{"compound": "amorphous SiO2 with 4.1 OH per nm²", "system": "2,2,6,6-tetramethyl-3,5-heptanedione (enol) adsorbed, 1.45 nm² cell, gas at 10 Pa", "method": "transition-state theory on HSE06-D3(BJ)//r²SCAN+rVV10", "remark": "not checked against measurements; one patch of a glass that a learned potential made; the slab has a lower form", "log10 of the equilibrium fractional coverage by the intact molecule at 250 °C, ignoring reactions": -2.5}
{"compound": "clean Ru(0001)", "system": "RuO4 adsorbed on a full inhibitor layer of 1,3-dimethylimidazol-2-ylidene (bound by IMe → C5H7N2* + ½ H2; 3.8 per nm²), less one molecule per cell,, 1.57 nm² cell, gas at 10 Pa", "method": "transition-state theory on rev-vdW-DF2//r²SCAN+rVV10", "remark": "not checked against measurements; with estimated vibrations", "log10 of the equilibrium fractional coverage by the intact molecule at 250 °C, ignoring reactions": 0.0}
{"compound": "bare W(110)", "system": "MoF6 adsorbed on a full inhibitor layer of bis(dimethylamino)dimethylsilane (bound by SiMe2(NMe2)2 → SiC4H12N* + C2H6N*; 1.3 per nm²), less one molecule per cell,, 1.48 nm² cell, gas at 10 Pa", "method": "transition-state theory on r²SCAN+rVV10", "remark": "not checked against measurements; with estimated vibrations", "log10 of the equilibrium fractional coverage by the intact molecule at 400 °C, ignoring reactions": 0.0}
{"compound": "amorphous Si₃N₄ surface with 4.3 NH₂ nm⁻² and 4.3 NH nm⁻²", "system": "(1-ethyl-1,4-cyclohexadiene)(ethylbenzene)ruthenium adsorbed on a full inhibitor layer of acetylacetone (enol) (bound by Hacac + NH2* → C5H7O2* + NH3; 3.4 per nm²), 1.16 nm² cell, gas at 10 Pa", "method": "transition-state theory on HSE06-D3(BJ)//r²SCAN+rVV10", "remark": "not checked against measurements; crowded by its periodic images; one patch of a glass that a learned potential made; the slab has a lower form; with estimated vibrations", "log10 of the equilibrium fractional coverage by the intact molecule at 250 °C, ignoring reactions": -7.1}